crystal  space group  system  method  density of electronic states g(E) within roughly 0.2 eV on either side of the Fermi level [states/eV per atom]  strain energy [meV/atom]  half-trace of the in-plane stress tensor (compression negative) [GPa]
Cu2PS4  #121  (001) biaxial strain, ε = -1.2%  r²SCAN  0.939  0.172  -0.148